Calculated properties

At the LDA level, K2MoCl4Br2 (C2/m) shows a density of states within about 0.4 eV of the Fermi level of 0.421 states/eV per atom, a spin polarisation near the Fermi level of 98.42 % and a largest spin moment on one atom of 1.809 μB.
According to r²SCAN, the point defect Mn_Ti (site 5 of 5) in Ti7VSi8 (Pmmm) (1 of 14 replaced) has a density of states within about 0.4 eV of the Fermi level of 0.580 states/eV per atom, a spin polarisation near the Fermi level of 0.63 %, a net spin moment of the cell of 3.377 μB and a largest spin moment on one atom of 3.190 μB.
At the OFR2 level, a sheet of TaMoS2Te2 (Pm) (1 layer) (remark: doubtful) shows a work function of 4.83 eV.
According to PBEsol, the (100) surface of NdRh2Ge2 (I4/mmm) (8.2 Å film) has a mean distance to the nearest neighbour of 2.554 Å, a distance between the film's outermost nuclei of 6.445 Å and a shortest distance between two atoms of 2.400 Å.
According to PBEsol, Hf4ZrCo5 (110) (P4/mmm) (film thickness 4.4 Å) has a mean distance to the nearest neighbour of 2.470 Å, a distance between the film's outermost nuclei of 2.305 Å and a shortest distance between two atoms of 2.462 Å.
According to r²SCAN, In4SiCS2 (I-42m) has a mean electron effective mass of 0.09 electron masses.
At the PBEsol level, Pt4PdCu4 (100) (I4/mmm) (film thickness 8.0 Å) shows a surface energy of 2.36 J/m².
At the r²SCAN level, the point defect Li_Si in B20 iron monosilicide (1 of 16 replaced) (remark: doubtful: the cells may be in different spin or electronic states, so their differences needn't come from the stated change) shows a substitution energy of 1.05 eV.
At the LDA level, the point defect As_N (next to 1 Ge, 1 Hf and 2 Si) in HfGe3Si2N8 (C2/m) (1 of 16 replaced) (remark: doubtful: it includes the strain energy of another functional's geometry) shows a substitution energy of 4.15 eV.
At the SOGGA level, the point defect Sn_Ga (site 3 of 3) in Mg2AgGa8 (Cmmm) (1 of 24 replaced) (remark: doubtful: it includes the strain energy of another functional's geometry) shows a substitution energy of 0.09 eV.
At the PBEsol level, the point defect V_Pd× (site 2 of 2) in Sc5Pd4Zn (P4/mmm) (vs. pure elements, 40 atoms/cell) shows a formation energy of 2.35 eV.
According to PBEsol, the (11-20) surface of RbNiBr3 (P63/mmc) (14.5 Å film) (remark: not the ground state) has a net magnetic moment of 0.40 μB per atom.